Formula & Symmetry & Method & Largest clamped Pockels coefficient r [pm/V] & Largest clamped n³r over the permittivity along the field [pm/V] & Clamped n³r in the best direction [pm/V] \\
\hline
CsAgBr$_{2}$ & Cmcm & at 0 K, the Pockels tensor & 0.00 & 0.00 & 0.0 \\